Calculations on Ge-doped m-ZrO2 (P21/c), 6.25 cat% Ge (coherent with the (111) plane of the polar phase at +2% biaxial strain, in its own most stable orientation, one SQS supercell (Zr30Ge2O64)) with r2SCAN+rVV10 yield a Q_Bader(Ge), mean of 2.51 e, a Q_Bader(Zr), mean of 2.68 e and a Q_Bader(O), mean of -1.33 e.